Computed values

1. fluorine-terminated silicon (100) in the 2×1 reconstruction (one F at each end of every dimer), one impact of a neutral 25 eV F atom, perpendicular incidence, path 1.31 Å from one Si lying 2.5 Å below the top and 0.63 Å from a second Si lying 3.9 Å below the top, slab temperature 0 K, at the time of largest force on the projectile: r²SCAN (remark: not checked against measurements; one trajectory, not a mean) potential energy (relative to the slab at rest and the projectile far away) 11.68 eV